## Mo$_{2}$Si$_{6}$W (C222), -0.8% axial strain in the [001] direction
DFT (PBE) results
E$_{strain}$: 0.992 meV/atom
σ (uniaxial, tension positive): -2.920 GPa

## zincblende SZn (F$\bar{4}$3m), +1.5% (001) biaxial strain
PET-OMat-S (machine-learned potential) results
E$_{strain}$: 2.470 meV/atom
mean in-plane stress (negative in compression): 1.324 GPa